Simulation summary

| compound | symmetry | system | theory | remark | result |
|---|---|---|---|---|---|
| α-cristobalite SiO2(101) with 4.9 single silanols per nm² | - | reaction O-ZrCl3* + NH3 → O-ZrCl2(NH2)* + HCl (co-reactant's ligand exchange; following O-H* + ZrCl4 → O-ZrCl3* + HCl; the grafted Zr is bonded to one O and one OH of the surface), 1.63 nm² cell | r2SCAN+rVV10 | - | d(Zr-N) of the new bond, product 2.01 Å |
| Br substituting for one Si atom in the top layer of the Co/Si-terminated CoSi(100) surface | - | Br moves off-site on relaxation | r2SCAN+rVV10 on rescaled rev-vdW-DF2 geometries | the same calculation in rev-vdW-DF2 missed its lab check on pure metals; the slab may have a lower magnetic state | seg. energy (ref. like site at depth 4.4 Å, negative favors this site) -5.75 eV |
| tetragonal (P42/nmc) HfO2 with Sn on 37.5% of the cation sites | - | stress-free, one quasi-random Hf20Sn12O64 cell | GGA-PBEsol | not checked against measurements; the tetragonal cell is distorted, and is tetragonal only on average | min(a_pc, b_pc, c_pc) 5.042 Å; intermediate pseudocubic lattice parameter 5.088 Å; pseudocubic long-axis length 5.283 Å |
| electron-induced ion-pair dissociation of gaseous RuCl2(CO)2 into CO⁺ and RuCl2(CO)⁻ | - | - | r2SCAN-D4//ωB97X-D3(BJ) | not checked against measurements | E_th (thermochemical, 0 K) 12.61 eV |
| gas-phase reaction GeHMe3 → GeHMe2 + Me | - | - | PBE0-D3(BJ) | - | bond dissociation enthalpy (BDE) at 298 K 326.0 kJ/mol; reaction entropy ΔS_r (298 K, 1 bar) 169 J/(mol K) |
| C54 titanium disilicide | - | Pt replacing Ti (PtTi) | GGA-PBEsol | not checked against measurements | relaxation volume -1.6 Å3; formation energy sensitivity to equibiaxial tensile strain in the (001) plane, ∂E_form/∂ε 23 meV/%; formation energy change per unit tensile strain under [100] uniaxial stress 30 meV/% |
| Ni2HfSi2 | I4/mmm | - | RPBE | - | cell parameter a 3.7801 Å; c-axis length 9.7661 Å |
| gaseous IrCl(NH2) | - | name: amidochloroiridium | binary-encounter-Bethe (BEB) theory on Hartree-Fock orbitals with an ωB97M-V threshold | not checked against measurements; Hartree-Fock's electronic state may differ from DFT's; a ground state's spin is unsure | ionization rate constant K_iz for Maxwellian electrons at T_e = 2 eV 3.8e-16 m³/s; ionization rate constant K_iz for Maxwellian electrons at T_e = 3 eV 2.9e-15 m³/s; ionization rate constant K_iz for Maxwellian electrons at T_e = 5 eV 1.7e-14 m³/s; ionization rate constant K_iz for Maxwellian electrons at T_e = 10 eV 8.5e-14 m³/s |
| a-C:H network whose H atomic fraction is 36% (represented by C96H54) | - | one H2 molecule, lowest-energy interstitial site of one cell, centre 2.67 Å from the nearest pristine host atom, shortest nonbonded contact H···H 2.69 Å, static configuration | r2SCAN+rVV10 | the glass is a bond-switching model | QTAIM charge of the molecule -0.01 e; guest molecule bond length 0.749 Å; maximum host-atom displacement 0.01 Å; glass strain energy 0.00 eV |
| zirconium (Zr) | P63/mmc | shear displacement of 1/3[1-100] across the (0001) slip plane | RPBE on r2SCAN geometries | not checked against measurements | unstable stacking fault energy γ_usf with relaxation only normal to the slip plane 290 mJ/m²; γ-surface energy at the full slip vector, atoms relaxed only perpendicular to the slip plane 230 mJ/m² |
| polar orthorhombic (Pca21) HfO2 with Bi on 6.25% of the cation sites and compensating vacancies on 1.56% of the O sites | - | zero stress, one Hf30Bi2O63 SQS supercell, coherent switching, oxygen moving across the cation planes, Pbcm pathway | GGA-PBEsol | not checked against measurements | ferroelectric switching barrier 158.5 meV per formula unit; energy of the switched state referenced to the as-built state, dopants staying on the same sites 1.7 meV per formula unit; P_s along c (ΔP/2) 67.4 μC/cm2 |
| hydrogenated amorphous silicon, with 10% H (modelled as H12Si108) | - | reaction Si-Si + H2O → Si-OH + H-Si of one molecule with one Si-Si bond, at one 2.35 Å bond picked as typical, with the attacked Si bonded to 4 Si, and the leaving Si to 4 Si at angles of 98°, 100° and 102° to the bond, at the transition state | r2SCAN+rVV10 | a learned potential made the glass; other bonds change too; the highest of 3 saddles | Bader charge on the attacked Si atom 0.09 e; net Bader charge on the departing Si 0.13 e; Bader charge of the oxygen from the molecule -1.36 e; Bader charge of the transferred hydrogen -0.34 e |
| gas-phase reaction Zr(N(CH3)2)4 → Zr(N(CH3)2)3 + N(CH3)2 | - | - | a collision-limit estimate on r2SCAN-D4//PBE0-D3(BJ) with Lindemann falloff | not checked against measurements | log10 of the upper limit to the rate constant in s⁻¹ at 300 °C in 100 Pa of N2 -12.0 |
| antipolar orthorhombic (Pbca) HfO2 with Sr on 3.12% of the cation sites and compensating vacancies on 1.56% of the O sites | - | clamped to the polar phase's (001) plane at -3% biaxial strain, in its own lowest orientation, one quasi-random Hf31SrO63 cell | r2SCAN+rVV10 | not checked against measurements | total energy difference with respect to the Pca2_1 ferroelectric film -93.3 meV per formula unit |
| cleavage of the Si–C bond in SiF3-CH2SiH3 (model cluster for SiC or SiCO) by aqueous OH⁻ | - | 3 additional explicit water molecules, 1 M etchant, associative mechanism | r2SCAN-D4/SMD//B3LYP-D4 | this method missed its lab check; the change with temperature is unreliable | log10 of the pseudo-first-order Eyring rate constant per bond in s⁻¹ at 80 °C and 1 mol/L etchant -5.3 |
| uncovered (110) face of molybdenum | - | Zn atom (bonded to 4 Mo of the surface) of the adsorbed product of the step ZnEt* → Zn* + Et* (earlier: ZnEt2 dissociates at its bond to Et), θ = 0.89 nm⁻² | r2SCAN ΔSCF on r2SCAN+rVV10 geometries | its lab check passed, but had no case like this; its calibration, in a metal, may not carry over; the product may have lower forms | Zn 2p3/2 BE (vs. E_F, one-point calibration to experiment) 1021.06 eV |
| the gas-phase reaction Ru(CH2CHCH2)2(cod) → RuH(CH2CHCH2)(cod) + CH2CCH2 | - | cod: 1,5-cyclooctadiene | RPBE//PBE0-D3(BJ) | not checked against measurements | reaction enthalpy at 298 K 135.3 kJ/mol |
| HfO2 (polar orthorhombic, No. 29) doped with Ca and Mo on 6.25% and 6.25% of the cation sites respectively | - | σ = 0, single SQS configuration, Hf28Ca2Mo2O64 | HSE06 | not checked against measurements | B_H 170 GPa; Hill-averaged shear modulus 99 GPa |
| Nb3Al | Pm-3n | off-center O on Nb's site | LAK + defect scattering theory | not checked against measurements; the lattice has imaginary phonons in one or more functionals; may not be converged with the cell's size; may depend on the cell's size | dilute-limit defect resistivity per at.% 56.3 μΩ cm per at.% |
| reaction Ni(acac)* → Ni* + acac* on Ni(111) | - | acac: acetylacetonate | r2SCAN+rVV10//rev-vdW-DF2 | this method puts whole depositions too far uphill | reaction energy relative to isolated adsorbed species, without coadsorbate interactions 0.31 eV |
| regular silicon-silicon bond close to the Si(001)/nitrided SiO2 interface | - | 1.2 Å into the Si from interface 1, total charge 0, reaction: Si-Si + HCl → Si-Cl + H-Si | RPBE | one path at one site in one model; not checked against measurements | ΔE_IS vs. neutral site + HCl(g) 0.28 eV; final-state energy on the reaction path, measured from the unreacted neutral site and isolated HCl 0.76 eV |
| aqueous reaction Si(NHSiH3)2(OH)-NHSiH3 + H3PO4 + H3O⁺ (Si–N cleavage, silicon nitride cluster model) | - | 3 more waters included explicitly, 1 mol dm⁻³ etchant with its components already associated, proceeds associatively | ωB97M-V/SMD//B3LYP-D4 | this method missed its lab check; the change with temperature is unreliable; ωB97M-V's Si-N barriers are far below those from measured etch rates | effective activation Gibbs energy at 80 °C (maximum rise above the lowest preceding minimum, reactants included) 46.9 kJ/mol; log10 of the reaction rate per bond in 1/s from the Eyring equation at 80 °C with the preassociated etchant complex at 1 M 5.9; effective activation Gibbs energy at 160 °C (maximum rise above the lowest preceding minimum, reactants included) 63.0 kJ/mol; log10 of the reaction rate per bond in 1/s from the Eyring equation at 160 °C with the preassociated etchant complex at 1 M 5.4 |
| diamond cubic Si | Fd-3m | vacancy of Si next to interstitial Li, net spin 2 μB at charge +1 and 3 μB at charge 0 | DD-r2SCAN + one-dimensional multiphonon theory with HSE06 coupling | the spin is unsure; from an extrapolated curve; such values missed their lab check badly, and real capture can be far faster | hole capture cross-section σ_p at 300 K via direct multiphonon emission, defect charge q = 0 before capture 5.8e-15 cm² |
| thermal ALD of WSi2 on the Si-terminated (112) face of WSi2 in its tetragonal structure (W(CO)6 pulse then SiH2Cl2 pulse) | - | doses: 10 Pa for 2 s then 100 Pa for 10 s, with 5 s purges | a mean-field microkinetic model on optB88-vdW//rev-vdW-DF2 (worse than guessing on published processes) | this model missed its lab check; growth from the precursor alone may be false; the model has no sink for the precursor's carbon, so any that stays limits growth; no growth of WSi2, with solid C favoured; that may be false, as this functional puts deposition too far uphill | net Si atom uptake per ALD cycle at 100 °C 0.00 atoms/nm²; net W atom uptake per ALD cycle at 100 °C 0.00 atoms/nm² |
| gaseous Ga(OH)3 | - | name: trihydroxogallium | ωB97M-V//ωB97X-D3(BJ) | - | weight of Ga-centered 4s orbitals in the relaxed anion's excess-electron orbital 35 %; weight of Ga-centered 4p orbitals in the relaxed anion's excess-electron orbital 24 %; weight of O-centered 2p orbitals in the relaxed anion's excess-electron orbital 23 %; weight of H-centered 1s orbitals in the relaxed anion's excess-electron orbital 5 %; fraction of the relaxed anion's excess-electron orbital outside the occupied free-atom shells 11 %; rms radius of the anion orbital holding the extra electron after geometry relaxation 2.0 Å |
| CuY2Ge6 | Amm2 | structure optimized with r2SCAN, axes chosen so that c > a > b | LAK + Boltzmann transport with a constant relaxation time | the same calculation in r2SCAN missed its lab check on Hall coefficients for a constant mean free path | ordinary low-field Hall coefficient R_H for B ∥ a at 295 K (negative for electrons) 2.81 ×10⁻¹⁰ m³/C; low-field ordinary Hall constant at 295 K for a field applied along the b direction (positive if hole-like) 8.43 ×10⁻¹⁰ m³/C; low-field ordinary Hall coefficient R_H at 295 K for B ∥ c 1.63 ×10⁻¹⁰ m³/C; orientation-averaged normal Hall coefficient at 295 K (low field, negative for n-type conduction) 4.29 ×10⁻¹⁰ m³/C |
| a free-standing (111) film of 3 cation layers cut from polar orthorhombic (Pca21) Hf0.5Zr0.5O2 | - | polar axis c, Hf and Zr in alternate planes, with 4 H2O taken up on each face and 1 × (H⁺ taken off on the positive face and H⁺ added on the negative face) per 45 Å² cell | LDA on r2SCAN+rVV10 geometries | not checked against measurements; some molecules are loosely bound and turn easily; sensitive to the arrangement of H | vacuum level offset ΔE_vac (positive polar face minus negative polar face) 0.81 eV |
| a-Ta2O5 slab with 4.7 surface OH per nm² | - | reaction [C4H9S]* + MoCl5 → Cl* + [C4H9S]MoCl4 at a full inhibitor layer of butanethiol (bound by BuSH + OH* → C4H9S* + H2O; 3.1 per nm²), surface cell area 1.27 nm² | HSE06-D3(BJ)//r2SCAN+rVV10 | not checked against measurements; one patch of a glass that a learned potential made; other bonds change too; the separated products may be too high; the slab has a lower form | overall energy change of reaction from isolated reactants to isolated products -0.44 eV |
| fluorine-terminated m-HfO2(-111) with a F surface density of 18.3 nm⁻² | - | reaction Hf* + 4 F* + H2(g) → Hf vacancy + HfHF3(g) + HF(g) at a top Hf atom (originally bonded to already come out onto the surface, 6.3 Å from its site, and has 6 F), reconstructed surface, 1.31 nm² cell | ωB97M-V//r2SCAN+rVV10 | r2SCAN+rVV10 missed its lab check on which materials etch; the surface has many rebuilt forms, and lower ones may exist; the surface is metastable, as it has a lower form | overall reaction energy, normalized per atom removed 4.95 eV |
| H-covered InP(001)-2×2 | - | neutral Zn atom on In's site, one H on each dimer, 1.39 nm² cell | rev-vdW-DF2//r2SCAN+rVV10 | r2SCAN+rVV10 missed its lab check; a carrier lies partly on the slab's underside | segregation energy from the tenth atomic layer to the second atomic layer (negative if favourable) -0.10 eV; segregation energy from the tenth atomic layer to the fourth atomic layer (negative if favourable) -0.17 eV; segregation energy from the tenth atomic layer to the sixth atomic layer (negative if favourable) -0.05 eV; segregation energy from the tenth atomic layer to the eighth atomic layer (negative if favourable) -0.04 eV |
| bare Cu(111) | - | reaction SiMe3* → SiMe2* + Me* (further dissociation; following SiMe3(NMe2) → SiMe3* + NMe2*; the grafted Si is bonded to three Cu of the surface), 0.88 nm² cell | r2SCAN+rVV10 | not checked against measurements | reaction energy 0.73 eV |
| AlN | P63mc | threading edge (a-type) dislocation, Burgers vector 1/3⟨11-20⟩, line along [0001], glide plane (1-100), core structure: 4 ring, dipole array with cores 18 Å apart | HSE06 on r2SCAN geometries | not checked against measurements | dislocation line energy (core + elastic) 2.688 eV/Å |